[r2SCAN] 1.56 at.% As-substituted Ge (Fd-3m, impurity density 6.8×10²⁰ cm⁻³), neutral dopants on a regular lattice, r2SCAN cell of the dopant-free crystal, SOC off, L valley used for the CBM (remark: the same calculation in HSE06 missed its lab check; the band edge that is followed isn't the host's outermost in this method): calculated bandgap shift upon doping, measured between the host-like band edges = -0.022 eV
[r2SCAN] intermetallic NiAl (space group #221), P_i diffusion (remark: not checked against measurements): migration energy for three-dimensional diffusion excluding zero-point energy = 0.17 eV, activation barrier for 3D migration including zero-point vibrational energy = 0.16 eV
[transition-state theory on HSE06-D3(BJ)//r2SCAN+rVV10] (2×1)-reconstructed Si(100) with each dimer capped by one OH and one H (OH groups all on the same side of the row), reaction O-[C3H9Si]* + MoO2Cl2 → O-MoOCl2(O[C3H9Si])* at a full inhibitor layer of (dimethylamino)trimethylsilane (bound by SiMe3(NMe2) + H* → SiC3H9* + C2H7N; 3.4 per nm²), less one molecule per cell,, lateral cell area 1.18 nm², under 10 Pa of gas (remark: not checked against measurements; the product can fall back, so it assumes a further step that takes 1 s; with estimated vibrations): log10 of the net turnover frequency in s⁻¹ at 250 °C, neglecting competing reactions = -9.2, log10 of the net turnover frequency in s⁻¹ at 400 °C, neglecting competing reactions = -9.4, log10 of the net turnover frequency in s⁻¹ at 550 °C, neglecting competing reactions = -10.2
[HSE06] alpha-quartz SiO2 (space group #154), Hf_Si–O_i complex, charge -1, spin 1/2, about C1 symmetry, nucleus: O with 2 Si at 1.59 to 1.61 Å, 2.61 Å from the atom with the most spin: atomic p spin population ρ_p (PAW sphere) = 0.012 electrons
[harmonic transition-state theory on RPBE//rev-vdW-DF2] elementary step BHN(C(CH3)(NCH3))(CH3)* → BH* + Me-amd* on the (111) surface of nickel, Me-amd: N,N'-dimethylacetamidinate: log10 of the forward rate coefficient in s⁻¹ at 200 °C = 1.7, log10 of the forward rate coefficient in s⁻¹ at 300 °C = 3.7, log10 of the forward rate coefficient in s⁻¹ at 400 °C = 5.1, log10 of the site-normalized backward rate constant in s⁻¹ at unit coverages, 300 °C = 9.7
[rev-vdW-DF2] a single Mn adatom on bare tetragonal W2N(001), of the β-Mo2N type (remark: the surface is metastable, as it has a lower form): nearest-neighbor N distance at the saddle point of the minimum-barrier hop = 2.43 Å, height above the topmost atom of the clean surface at the saddle point of the lowest-barrier hop = 1.80 Å, Bader charge at the transition state of the lowest-barrier hop = 0.21 e, abs(m_s) of the adatom from Hirshfeld partitioning, saddle point of the lowest-barrier hop = 4.13 μ_B
[r2SCAN+rVV10] CoCp(CO)2 adsorbed on bare C54-TiSi2(001), coverage 0.64 per nm², reacted: split into CoC5H5 (on Si and Ti), CO (on Ti) and CO (on Si and Ti), 2 Co-C bonds opened (remark: not checked against measurements; the thin slab distorts; the surface is metastable, as it has a lower form; other products may be lower): reactive adsorption energy relative to the gas-phase molecule (negative = exothermic) = -3.56 eV
[HSE06] wurtzite AlN with La on 8.33% of the cation sites, with the dopants filling whole columns along c, stress-free, Al44La4N48 cell (remark: the same calculation in r2SCAN+rVV10 missed its lab check): optical dielectric constant normal to the c-axis = 4.54, extraordinary component of the high-frequency dielectric tensor, E ∥ c = 4.60
[LAK + Landauer transport] Cl_Mo at the (112)[1-10] STGB in C11b MoSi2, GB solute coverage = 4.89 atoms nm⁻² (remark: the same calculation in r2SCAN missed its lab check on pure metals' clean boundaries; the solute changed the boundary's structure; may not be converged; sensitive to the cell, as the crystal has few channels): added area-specific resistance vs. the undoped boundary = 76.7 fΩ m², AR = 93.0 fΩ m², average probability of electron reflection = 91.5 %, area-normalised Landauer conductance, G/A = 0.009840 ×10¹⁵ S/m²
[rev-vdW-DF2] pseudomorphic Zr on clean TaC(100) (remark: the same calculation in r2SCAN+rVV10 missed its lab check on wetting): energy cost per film atom of growing monolayer 1 from strain-free bulk metal (negative when wetting is favoured) = -0.37 eV, layer-resolved formation energy per atom, ML 2, relative to unstrained bulk metal = 0.00 eV, layer-resolved formation energy per atom, ML 3, relative to unstrained bulk metal = -0.02 eV, Δγ for the first monolayer, bulk-metal reference = -0.59 J m-2, adsorption energy per atom of the first monolayer, free-atom reference (positive = exothermic) = 6.72 eV
[r2SCAN+rVV10] free-standing ZrO2 slab (parent phase: monoclinic P21/c, orientation: (100), cation layers: 6), HCl coverage of 2 per 28 Å² on each side (remark: not checked against measurements): mean cation Bader charge Q_B in cation layer 1 from the surface, averaged over the upper and lower faces = 2.63 e, mean cation Bader charge Q_B in cation layer 2 from the surface, averaged over the upper and lower faces = 2.68 e, mean cation Bader charge Q_B in cation layer 3 from the surface, averaged over the upper and lower faces = 2.67 e
[HSE06 on r2SCAN geometries] amorphous Ga-Zn-O with Ga:Zn = 1:5, O atom (bonded to 1 Ga and 3 Zn; 2.57 Å from the defect) at an O vacancy (charge 0; the missing O was bonded to 1 Ga and 2 Zn; nearest metals Ga at 1.6 Å, Zn at 1.7 Å, Zn at 2.4 Å, Zn at 2.8 Å and Zn at 2.8 Å) (remark: such values missed their lab check; a learned potential made the glass): ¹⁷O quadrupole coupling C_Q (eQV_zz/h) = 2.22 MHz
[HSE06] interstitial H in amorphous In-Ga-Zn-O with an In:Ga:Zn atomic ratio of 5:1:3, realization no. 1 of the 168-atom cell, electron chemical potential at the CBM, atomic reference ½H2 (remark: a learned potential made the glass; the activation energy is too high, to judge by measurements): formation plus migration energy for long-range diffusion, from the lowest-energy site, charge state +1 = -0.01 eV
[r2SCAN+rVV10] Ge(001)-(2×1) with no spectator adsorbates around the reaction site, reaction GeH2* → GeH* + H* (decomposition of an adsorbed fragment; the group's H moves to a surface Ge atom that is two bonds from its site) bridging the two atoms of one dimer (Ge and Ge), 2.56 nm² surface cell (remark: this method missed its lab check on barriers): activation barrier = 0.98 eV, E_a,rev = 1.10 eV
[RPBE//rev-vdW-DF2] SiHF3(ads) on Mo5Si3(110) with Si termination (remark: the same calculation in rev-vdW-DF2 missed its lab check; some starts fell apart, so it may be short-lived): adsorption energy E_ads (negative = bound) = 0.10 eV, formation energy w.r.t. HF(g) + SiH4(g) + H2(g) = -3.42 eV
[r2SCAN+rVV10//rev-vdW-DF2] the reaction TiCl4* + H* → TiCl3* + HCl* on Al-terminated Al3Ti(110) (remark: the same calculation in rev-vdW-DF2 missed its lab check; may include the slab's own magnetism): E_a relative to separately adsorbed reactants = 1.83 eV
[B2GP-PLYP-D3(BJ)//ωB97X-D3(BJ)] reaction Be(OH)2(g) + e⁻ → Be(OH)⁺(g) + OH(g) + 2e⁻ (remark: not checked against measurements): thermochemical threshold E_th(0 K) = 14.08 eV
[LDA] Hf0.5Zr0.5O2 with the monoclinic P21/c structure, In acceptors on 12.5% of the cation sublattice, O-site vacancies (3.12%) providing charge compensation, fully relaxed, single Hf14Zr14In4O62 SQS: mean static dielectric constant at fixed strain = 17.7, smallest principal value of ε_r^S (static) = 15.2, intermediate principal static dielectric constant at constant strain = 17.9, maximum principal static dielectric constant, strain-clamped = 19.9
[r2SCAN] intermetallic Mg3Hg (space group #155), crystal structure from r2SCAN: areal ballistic conductance for transport normal to the (0001) plane = 0.414 ×10¹⁵ S/m², areal ballistic conductance for transport normal to the (10-10) plane = 0.438 ×10¹⁵ S/m², areal ballistic conductance for transport normal to the (11-20) plane = 0.434 ×10¹⁵ S/m², areal ballistic conductance for transport normal to the (10-11) plane = 0.435 ×10¹⁵ S/m²
[optB88-vdW//rev-vdW-DF2] MoO2Cl2(ads) on Mo3Si(110) with Si termination (remark: the same calculation in rev-vdW-DF2 missed its lab check): adsorption energy E_ads (negative = bound) = -2.95 eV, formation energy ΔE_f with respect to solid molybdenum and gaseous HCl, H2O and H2 = -3.80 eV
[optB88-vdW//rev-vdW-DF2] SiH2Cl2 adsorbed on Ni-terminated δ-Ni2Si(100) (axes b < a < c) precovered with 2.9 PF3 per nm², 1.05 nm² cell (remark: the same calculation in rev-vdW-DF2 missed its lab check on clean surfaces; the layer rearranges into a higher form than its reference, and a lower one may exist; it may split as it lands): adsorption energy E_ads (negative = bound) = -1.48 eV, E_ads − E_ads(clean surface), positive if weaker = 0.25 eV
[HISS + transition-state theory with r2SCAN prefactors] O vacancy occupied by a single H atom in amorphous In-Ga-Zn-O (In:Ga:Zn = 1:3:2), site-averaged value (remark: a learned potential made the glass; not checked against measurements): log₁₀ Γ (Γ in s⁻¹), minimum-barrier H hop between metal sites, charge +1, T = 100 °C = -11.6, log₁₀ Γ (Γ in s⁻¹), minimum-barrier H hop between metal sites, charge +1, T = 250 °C = -4.4, log₁₀ Γ (Γ in s⁻¹), minimum-barrier H hop between metal sites, charge +1, T = 400 °C = -0.4
[HSE06 on r2SCAN+rVV10 geometries] polar orthorhombic (Pca21) ZrO2 with In on 3.12% of the cation sites and Nb on 3.12% of the cation sites, stress-free, one quasi-random Zr30InNbO64 cell, uniform polarization reversal with the polar and spacer layers swapping roles (remark: not checked against measurements; the band's highest image may be no saddle; may be too low, as this method's own top may lie elsewhere; another path to the same state is lower): energy barrier to polarisation reversal, ΔE_b = 29.7 meV per formula unit
[RPBE on rescaled r2SCAN geometries] Mo (space group #229), substitutional-interstitial Ti-O pair (Ti on the Mo site), supercell, N_sites = 108 (remark: not checked against measurements; only an order of magnitude, with no vibrational entropy): log₁₀ K_eq for the pairing reaction X + Y ⇌ XY at 100 °C (dilute limit, concentrations normalized per host atom) = 10.6, log₁₀ K_eq for the pairing reaction X + Y ⇌ XY at 400 °C (dilute limit, concentrations normalized per host atom) = 6.1
[RPBE on rescaled r2SCAN geometries] Ta (space group #229), unsupported (110) film with a thickness of 1.17 nm, made, slab of 5 atomic layers, ordered O adlayer (6.5 atoms/nm²) on the top surface, 300 K, transport along [1-1-1] (remark: not checked against measurements): width-normalized ballistic conductance = 15.0 G₀/nm, Sharvin conductance per unit cross section G_Sh/A = 0.987 ×10¹⁵ S/m², per-area ballistic conductance ratio (G/A)/(G/A)_bulk = 0.584, relative conductivity σ/σ_bulk (constant-τ approximation, same τ for both) = 0.328, ballistic conductance ratio G/G_clean (same crystallographic direction) = 0.807
[LAK ΔSCF on r2SCAN geometries] amorphous In-Ga-O with In:Ga = 3:1, O atom (of a hydroxyl; neighbours In at 2.17 Å (which has 6 O), Ga at 2.17 Å (6 O), In at 2.34 Å (5 O); H at 0.979 Å; 0.98 Å from the defect) at an O vacancy holding two H (charge +2; as one H on metal and a hydroxyl; the missing O was bonded to 3 In; nearest metals In at 1.8 Å, In at 2.2 Å, In at 2.3 Å, In at 3.7 Å and In at 3.7 Å) (remark: a learned potential made the glass; without the cell's charged background, about 0.2 eV higher per unit of positive charge): O 1s binding energy relative to the average for oxygen in the defect-free film = 1.61 eV
[PBEsol ΔSCF on r2SCAN+rVV10 geometries] clean (111) surface of copper, surface Cu atom (bonded to 9 Cu, and to Al and Cl of the adsorbate; 0.1 Å above the adsorbate-free surface's top heavy atom) beside reacted Al2Cl6 (split into Al2Cl5 (on Cu) and Cl (on Cu)), areal coverage of 1.14 per square nanometer (remark: its lab check passed, but had no case like this; other products may be lower): Cu 2p3/2 BE (vs. E_F, one-point calibration to experiment) = 932.73 eV, Cu 2p3/2 BE shift from the substrate signal = -0.08 eV
[RPBE//r2SCAN+rVV10] MgO(100) at zero adsorbate coverage, reaction MgCl2(NH3)* + NH3(g) → MgCl2(NH3)2* at a top Mg atom (originally bonded to 5 O), 1.41 nm² surface cell (remark: not checked against measurements; a state may be metastable): ΔE_rxn for the ligand-uptake step = -0.20 eV
[rev-vdW-DF2] Br in place of one Ru atom 2.1 Å below the Ru(0001) surface (remark: this method missed its lab check on pure metals): Br_Ru defect formation energy with chemical potentials fixed by gas-phase HBr minus ½ H2 for Br and the elemental solid for Ru = 4.34 eV, energy change on moving the impurity to this site from an equivalent site 4.2 Å below the surface = 0.21 eV
[PBE0-D3(BJ)//ωB97X-D3(BJ)] the gas-phase ion-pair formation e⁻ + Ni(CO)(PH3) → Ni(CO)⁻ + PH3⁺ + e⁻ (remark: not checked against measurements): thermochemical threshold E_th(0 K) = 10.66 eV
[B3LYP-D4/C-PCM] the first transition state in the aqueous cleavage of the Si-N bond of Si(NH2)2(OH)-NHSiH3 (a cluster model of silicon nitride) by acid hydrolysis with H3O⁺, 3 further explicit waters, etchant at 1 mol/L, associative path; at this point: Si-O forms: distance between the central Si and the leaving N = 1.706 Å, imaginary-mode frequency ν_i (magnitude) = 96 cm-1, Si-O distance (forming bond) = 2.446 Å, angle between the incoming and leaving groups at the reaction center = 85 degrees
[scalar-relativistic ωB97M-V] an isolated pair of neutral B and F atoms, lowest electronic state found, spin-unrestricted (remark: unlike r2SCAN's): net number of unpaired electrons at 0.05 Å = 0.00, net number of unpaired electrons at 0.25 Å = 0.00, net number of unpaired electrons at 0.3 Å = 0.00